DFT results

## intermetallic NiAl3 (space group No. 12)
HSE06 hybrid DFT results
remark: doubtful: it relaxed to a cell whose proportions differ from the given one's by over 8%
density of states within about 0.2 eV of the Fermi level: 0.280 states/eV per atom
mean Fermi velocity: 9.444 10⁵ m/s

## niobium nickel germanide (NbNi6Ge) (space group No. 187)
SevenNet-l3i5 (machine-learned potential) results
shear modulus (Hill average): 55.54 GPa
Young's modulus (Hill average): 152.7 GPa
elastic constant C11: 288.2 GPa
elastic constant C12: 168.3 GPa
elastic constant C13: 151.6 GPa
elastic constant C33: 306.2 GPa

## hafnium indium nitride (Hf2InN) (space group No. 194), +1% biaxial strain parallel to (11-20)
r2SCAN meta-GGA results
density of states within about 0.2 eV of the Fermi level: 0.349 states/eV per atom
energy relative to the unstrained cell: 3.377 meV/atom
mean in-plane stress, positive in tension: 3.108 GPa

## InGa2Al3N6 (space group P3m1)
vdW-DF3-opt2 results
volume: 11.7 Å³ per atom

## intermetallic Ca2Rh3Mg (space group No. 166)
PET-OMat-S (machine-learned potential) results
lowest optical phonon at the zone centre (negative if imaginary): 69.40 cm⁻¹

## intermetallic Mg2LaZn2 (space group No. 139), -1% biaxial strain parallel to (110)
HSE06 hybrid DFT results
theoretical band gap: 0.00 eV

## L21 Co2MnSn, +3% uniaxial deformation along [110]
DFT (PBEsol) results
theoretical band gap: 0.00 eV

## cadmium zinc telluride (Cd3Zn2Te5) (space group No. 160)
PET-OMat-S (machine-learned potential) results
volume: 33.6 Å³ per atom